Simulation summary

crystal	space group	system	method	remark	isotropic ⁹¹Zr HFCC [MHz]
monoclinic ZrO2	P21/c	C on O's site next to a vacancy of O, charge +1, spin 1/2, on the O site with 4 Zr at a mean 2.21 Å and the O site with 3 Zr at a mean 2.09 Å, about C1 symmetry, nucleus: Zr with 6 O at 2.07 to 2.24 Å and 1 C at 2.38 Å, 2.38 Å from the atom with the most spin	DD-PBE0 on HSE06 geometries	this charge is never the stable one; the isotropic part is numerically unsure by about 3 MHz; the isotropic part lacks core polarization	-51.9